We ran r²SCAN on U2Pt2In in P4/mbm and found that its nearest-neighbour U–Pt distance is 2.86 angstrom and its nearest-neighbour Pt–In distance is 3.05 angstrom.
We ran r²SCAN on ScZrAg in Cmcm and found that its average Sc Bader charge is 1.40 e, its average Zr Bader charge is -0.08 e and its average Ag Bader charge is -1.32 e.
When Y2MgIn in P4/mmm is calculated with r²SCAN, the zz component of the Y electric-field-gradient tensor in its principal axis system is -0.84 ×10²¹ V/m², the asymmetry parameter of the electric field gradient at Y is 0.54, the zz component of the Mg electric-field-gradient tensor in its principal axis system is -0.49 ×10²¹ V/m², the asymmetry parameter of the electric field gradient at Mg is 0.00, the Mg quadrupolar coupling magnitude is 2.36 MHz and the highest Mg NQR frequency is 0.707 MHz.
We ran r²SCAN on Co7Ru in Fm-3m and found that its avg. Bader vol. (Co) is 11.0 Å³ and its avg. Bader vol. (Ru) is 14.7 Å³.